When an O atom (bonded to 3 Zn; 3.77 Å from the defect) at interstitial H (charge -1; as H on metal; nearest metals Zn at 1.6 Å, Ga at 1.8 Å, Ga at 2.9 Å, Zn at 3.1 Å and Zn at 3.2 Å) in Ga-Zn-O in the amorphous phase (Ga:Zn at. ratio 2:1) is calculated with HSE06 on r2SCAN geometries (remark: such values missed their lab check; a learned potential made the glass; usually not the lowest form at this charge), the C_Q(¹⁷O) is 5.66 MHz. When Sb at the Σ7 [-111] symmetric tilt boundary with a (321) boundary plane in bcc Mo (one solute atom per 0.93 nm²) is calculated with GGA-PBEsol (remark: only its sign in r2SCAN was checked against measurements), the Δ(2γ_int) per solute atom in the Rice-Wang model, solute in the as-cleaved position (negative = embrittling) is -1.38 eV. We ran r2SCAN on HSE06 geometries on a pair made of Al-site Mg and O-site Cl in corundum (alumina) (charge +1, spin 1/2, about C1 symmetry, nucleus: O with 3 Al at 1.85 to 1.96 Å and 1 Mg at 2.22 Å, 2.65 Å from the atom with the most spin) (remark: this charge is never the stable one) and found that its eQV_zz/h at the ¹⁷O nucleus is 2.90 MHz and its spin density integrated over the atom's Voronoi cell is 0.036 electrons. When the band of the O-H stretch of hydrogen-bonded OH bonded to Si (one mode per cell) at the reacting site before the step O-Hf(OMe)3* → O-HfH(OMe)2* + H2C=O (earlier: Hf(OMe)4 monomer binds at O-H and loses OMe as MeOH) on α-cristobalite SiO2(101) with 4.9 single silanols per nm² (1.6 nm² cell) is calculated with r2SCAN+rVV10, the average bond length for the stretching mode is 0.981 angstrom, the Cartesian interatomic force constant along the bond is 40.6 eV/Å² and the H···O hydrogen-bond length is 1.81 angstrom. We ran rev-vdW-DF2 on PFO adsorbed on the Rh(100) surface and found that its Bader charge on the adsorbate (net) is -0.26 e, its work function change upon adsorption at one adsorbate per 1.16 nm² is 0.20 eV and its wavenumber of the stiffest harmonic adsorbate mode is 835 cm-1. When an ordered monolayer of the thiol C11H24S (R-SH → RS* + ½ H2, R = undecyl) on bare Al(111) (3.63 molecules per nm², 1 per cell) is calculated with r2SCAN+rVV10 on rev-vdW-DF2 geometries (remark: not checked against measurements; a thicker slab binds a little more weakly), the energy of reaction per attached molecule starting from the unfunctionalised substrate and the gas (negative if downhill) is -2.07 eV. We ran LAK on r2SCAN geometries on an O atom (bonded to 3 Ga; 2.66 Å from the defect) (the lower in coupling of 2 such) at an O vacancy holding one H (charge -1; as H on metal; the missing O was bonded to 3 Ga; nearest metals Ga at 1.5 Å, Ga at 1.8 Å, Ga at 2.2 Å, Ga at 3.3 Å and Ga at 3.4 Å) in Ga2O3 (amorphous) (remark: such values missed their lab check; a learned potential made the glass; metals trap two of the electrons) and found that its C_Q(¹⁷O) is 5.75 MHz. When an extra Ni atom in FSG dielectric (SiOF) (7% F) (charge +2, Fermi level at mid-gap, mean over cells' lowest sites) is calculated with r²SCAN (remark: not checked against measurements; the glass is a bond-switching model), the solution energy relative to bulk Ni is 4.35 eV and the solution energy referenced to the isolated Ni atom is -0.24 eV.